Calculated properties

Compound  Space group  Functional  Remark  Result
MgCd$_2$Zn$_3$O$_6$  Cm  DFT-r2SCAN  -  formation energy per atom -1.70 eV per atom
NbV  Pm$\bar{3}$m  PET-OMat-S (machine-learned potential)  without LO-TO splitting  ω$_{max}$(Γ) 233 cm^-1
LaScO3  P3m1  rSCAN  -  hole conductivity effective mass (directional harmonic mean) 1.910 m₀
CuCl  Pm$\bar{3}$m  optB86b-vdW  doubtful: it includes the strain energy of another functional's geometry  energy relative to the I41/amd phase 373.0 meV atom⁻¹